Computed values

Calculations on Mg<sub>Pt</sub> (q = 0) in SrMgPt<sub>2</sub>Sn [I-4m2] (supercell size: 25 atoms) with GGA-PBEsol yield a D(E) averaged from about 0.4 eV below to about 0.4 eV above E<sub>F</sub> of 0.477 states/eV per atom.
With r²SCAN, we obtain for Pt<sub>Cu</sub> (site 2 of 5) in Cu<sub>5</sub>Al<sub>11</sub> [P4mm] (with 10% platinum) a D(E) averaged from about 0.4 eV below to about 0.4 eV above E<sub>F</sub> of 0.331 states/eV per atom.
Calculations on In<sub>Si</sub> in Cu<sub>3</sub>Si [C2/m] (1/8 substitution) with HSE yield a D(E) averaged from about 0.4 eV below to about 0.4 eV above E<sub>F</sub> of 0.243 states/eV per atom.
Calculations on BaInAuGe<sub>2</sub> [I4mm] with HSE12s yield a D(E) averaged from about 0.4 eV below to about 0.4 eV above E<sub>F</sub> of 0.317 states/eV per atom.